SiOCH model surface of methylated a-SiO₂ (2.8 Si-CH₃/nm², 1.4 OH/nm²), reaction O-H* + Ru(acac)2(CO)2 → O-Ru(acac)(CO)2* + Hacac (Ru(acac)2(CO)2 = bis(acetylacetonato)dicarbonylruthenium), 1.45 nm² supercell, gas pressure 10 Pa by transition-state theory on ωB97M-V//r²SCAN+rVV10 (remark: r2SCAN+rVV10 missed its lab check on sticking probabilities; one patch of a glass that a learned potential made; the slab may have a lower form) => log10 of the rate constant from the adsorbed state in s⁻¹ at 250 °C 0.8
β-Si3N4(0001) with 6.0 OH and 6.0 NH per nm², reaction O-H* + MoO2(acac)2 → O-MoO(OH)(acac)2* (MoO2(acac)2 = bis(acetylacetonato)dioxomolybdenum), 1.50 nm² cell, gas at 10 Pa by transition-state theory on optB88-vdW//r²SCAN+rVV10 (remark: r2SCAN+rVV10 missed its lab check on sticking probabilities; a higher saddle may lie on the way; an unconfirmed saddle; from a constrained structure, not a true saddle; the slab has a lower form; with estimated vibrations) => log10 of the rate constant from the adsorbed state in s⁻¹ at 250 °C 0.7
pristine Ru(0001), reaction HfCp(NMe2)3 → Hf(C5H5)(NMe2)2* + NMe2* (HfCp(NMe2)3 = (cyclopentadienyl)tris(dimethylamido)hafnium), 1.01 nm² supercell, gas pressure 10 Pa by transition-state theory on rev-vdW-DF2//r²SCAN+rVV10 (remark: this method missed its lab check on sticking probabilities; crowded by its periodic images; with estimated vibrations) => log10 of the rate constant from the adsorbed state in s⁻¹ at 250 °C 4.5
amorphous HfO₂ with 6.7 OH/nm², reaction O-H* + Hf(MeCp)2Me(OMe) → O-Hf(MeCp)2(OMe)* + CH4 (Hf(MeCp)2Me(OMe) = methoxo(methyl)bis(methylcyclopentadienyl)hafnium) at a full inhibitor layer of aniline (bound by aniline + OH* → C6H6N* + H2O; 4.2 per nm²), less one molecule per cell,, 1.19 nm² supercell, gas pressure 10 Pa by transition-state theory on HSE06-D3(BJ)//r²SCAN+rVV10 (remark: not checked against measurements; a surface atom is drawn up, over an unknown barrier; an unconfirmed saddle; one patch of a glass that a learned potential made; with estimated vibrations) => log10 of the rate constant from the adsorbed state in s⁻¹ at 250 °C -13.6